Q: What does DFT-HSE06 give for AgCuSSiTe₃Zn (P1, No. 1)?
A: The highest zone-centre vibration of the computed cell is 445.1 cm⁻¹ and the energy of mixing from Cu2ZnSiSTe3 and Ag2ZnSiSTe3 in the Cm structure is 5.548 meV/atom.